DFT results

InGaZnO4 (amorphous), O atom (bonded to 1 In, 1 Ga and 1 Zn; to 1 In, 1 Ga and 2 Zn without the defect; 2.64 Å from the defect) at an O vacancy (charge +2; the missing O was bonded to 2 Ga and 1 Zn; nearest metals Ga at 2.1 Å, Zn at 2.2 Å, Ga at 2.6 Å, Zn at 3.0 Å and In at 3.2 Å)
functional: r²SCAN
remark: not checked against measurements; a learned potential made the glass; without the cell's charged background, about 0.2 eV higher per unit of positive charge; with the core hole its sign may differ
O 1s binding energy shift in the initial-state approximation, relative to the O mean in the pristine film: 0.19 eV
initial-state O 1s core-level shift (CLS) from the same atom's binding energy in the pristine structure: 0.28 eV